First-principles data

## Ti$_{5}$Ge$_{3}$ (titanium germanide) (P6$_{3}$/mcm)
r2SCAN results
least Grüneisen parameter of a zone-centre line above 50 cm⁻¹: 0.61
highest zone-centre line's Grüneisen parameter: 1.61
highest zone-centre line's slope with pressure: 4.40 cm⁻¹ per GPa
highest vibration at Γ, without the longitudinal shift: 379 cm⁻¹
highest Raman-active line's slope with pressure: 3.51 cm⁻¹ per GPa
bulk modulus under hydrostatic pressure: 139 GPa

## CaV2O6 (C2/m)
r²SCAN+U results
shear modulus: 29 GPa
Young's modulus: 69 GPa

## Na$_{2}$Cu$_{2}$TiSe$_{4}$ (sodium copper titanium selenide) (P4$_{2}$/mcm)
MPB, on r²SCAN+rVV10 with the gap of HSE06 results
least pitch of two waveguides at 1310 nm: 1282 nm

## Sn$_{3}$MgGe$_{4}$Te$_{8}$ (R3m)
r²SCAN+rVV10 results
density: 6.16 g/cm³
energy above competing phases: 45 meV/atom
cohesive energy: 3.25 eV/atom

## Mg3Cd4SnTe8 (R3m)
r²SCAN+rVV10 results
remark: without LO-TO splitting
top optical phonon: 281 cm-1

## Rb2Te2 (Pbam)
r²SCAN+rVV10 with independent particles and HSE06's gap results
spread of the onset of absorption between polarisations: 1.31 eV
electronic permittivity by independent particles: 5.37
limiting solar efficiency of a film 500 nm thick: 19.9 %
absorption coefficient at 589 nm: 7.19 per μm

## Cu$_{2}$BN (R3m)
r2SCAN results
shear modulus: 52 GPa
Young's modulus: 129 GPa

## CsCuS2 (Cmcm)
r2SCAN results
energy of formation: -0.71 eV/atom

## Ti4P3S (P63/mmc)
r2SCAN results
bulk modulus: 137 GPa

## Hf5O2N5 (C2/m)
r2SCAN results
energy of formation: -2.32 eV/atom

## Li3CrF6 (Pna21)
HSE06 results
largest atomic moment: 2.41 μB
magnetisation: 0.00 T
lead of parallel spins over the best other order: 0.0 meV per magnetic atom

## Ti$_{4}$Be$_{2}$C$_{5}$ (titanium beryllium carbide) (R-3m)
r2SCAN results
energy of formation: -0.62 eV/atom

## BeAl$_{2}$Te$_{4}$ (beryllium aluminum telluride) (Amm2)
r²SCAN+rVV10 results
net moment: 0.00 μB/atom

## Pd$_{4}$Mg$_{4}$GeSb$_{3}$ (P-43m)
r²SCAN+rVV10 results
bulk modulus: 94 GPa

## CsZn2As2(114) slab (I4/mmm)
r2SCAN results
work function: 3.73 eV

## 8H-SiC (P63mc)
r²SCAN, for one domain at 0 K results
size of the longitudinal piezoelectric coefficient d along c: 0.0 pC/N

## Na$_{2}$N (sodium nitride) (Immm)
rev-vdW-DF2 results
density: 1.36 g/cm³
energy above competing phases: 71 meV/atom
states at Fermi level: 0.45 per eV per atom

## SrBeI$_{4}$ (strontium beryllium iodide) (Pnna)
r²SCAN+rVV10 results
volume: 35.7 Å³/atom

## GaAl$_{4}$P$_{5}$ (gallium aluminum phosphide) (Imm2)
r²SCAN+rVV10 results
bulk modulus: 91 GPa

## Mn-Co-Ni compound Mn$_{4}$Co$_{3}$Ni (Im-3m)
r2SCAN results
shear modulus: 111 GPa
Young's modulus: 280 GPa

## Tl$_{2}$Ca$_{2}$O$_{5}$ (thallium calcium oxide) (Cmc2$_{1}$)
r2SCAN results
net moment: 0.00 μB/atom

## Sc$_{3}$NbB$_{6}$ (scandium niobium boride) (Amm2)
r2SCAN results
volume: 10.9 Å³/atom

## Li-Pr-Zn-Al compound LiPrZn$_{2}$Al$_{2}$ (Cmmm)
r2SCAN results
phonon-limited resistivity at 300 K: 27.5 μΩ cm

## Co$_{2}$P (cobalt phosphide) (P-6), (001) surface plane
r2SCAN results
surface energy: 2.01 J/m2

## elpasolite BiNaCs$_{2}$F$_{6}$ (Fm-3m)
r2SCAN results
strongest infrared line: 290 cm⁻¹
strength of the strongest infrared line: 1474 km/mol per formula unit
strength per volume of all the infrared lines: 11.27 km/mol per Å³
share of the strongest infrared line in the strength of all: 68 %
highest vibration at Γ, without the longitudinal shift: 452 cm⁻¹

## Ba$_{2}$CePtO$_{6}$ (barium cerium platinum oxide) (Fm-3m)
r2SCAN results
density: 7.81 g/cm³
energy above competing phases: -56 meV/atom
cohesive energy: 5.72 eV/atom

## CdSb$_{2}$ (cadmium antimonide) (I4$_{1}$22), temperature: 600, bands: hse06, doping: 19
Boltzmann transport at a constant relaxation time (r²SCAN's bands fitted to HSE06's, with spin-orbit coupling) results
Seebeck coefficient with 10¹⁹ holes per cm³ at 600 K from the bands alone: 432 μV/K
conductivity mass with 10¹⁹ holes per cm³ at 600 K: 0.46 mₑ
complexity factor with 10¹⁹ holes per cm³ at 600 K: 6.2
peak power factor with holes at 600 K for 10 fs: 61.5 μW/(cm K²)
peak power factor with holes at 600 K for 10 fs along the best axis: 68.1 μW/(cm K²)
ratio of the best axis's peak power factor with holes at 600 K to the worst axis's at that doping: 1.4

## CsB$_{6}$As$_{5}$ (C2/m), temperature: 300
HSE06 results
share of the heat-carrying phonons' scattering that is by four-phonon collisions at 300 K by the Boltzmann equation in HSE06: 2.0 %
free path beyond which half of the heat is carried at 300 K by the Boltzmann equation in HSE06: 19.2 nm

## Sc-Tc-Co compound Sc$_{2}$TcCo (Fm-3m)
r²SCAN+rVV10 results
bulk modulus: 114 GPa

## Zn4GeSiS4 (R3m)
r2SCAN results
shear modulus: 40 GPa
Young's modulus: 102 GPa

## Dy4Mg2ZrGeO12 (P-1)
HSE06 results
remark: 4f levels left out
computed band gap: 6.37 eV

## Tl$_{2}$Sb$_{2}$O$_{9}$P$_{2}$ (P2$_{1}$2$_{1}$2)
r2SCAN results
net moment: 0.00 μB/atom